Q: What does r²SCAN give for orthorhombic Sr₂SnO₄ (distrontium stannate) (Cmce, #64)?
A: The formation energy from the elements is -2.6 eV per atom.

Q: What does r2SCAN+U give for monoclinic MnAsO₄ (manganese(III) arsenate) (P2₁/c, #14)?
A: The formation energy from the elements is -1.7 eV per atom.